| formula | case | theory | remark | Sc(film)–Ir(electrode) contacts per unit interface area [per nm²] | shortest distance from a film scandium atom to an electrode iridium atom [Å] | avg. contact length, film Sc to electrode Ir [Å] |
|---|---|---|---|---|---|---|
| a shorted capacitor of wurtzite Al0.67Sc0.33N (0001) between Ir(110) electrodes | 8 cation planes thick, ordered alloy with zigzag chains of the rarer cation, fcc Ir strained to fit the film, abrupt single-domain model, at the interface that the polarization points toward | r2SCAN+rVV10 | not checked against measurements | 14.5 | 2.58 | 3.01 |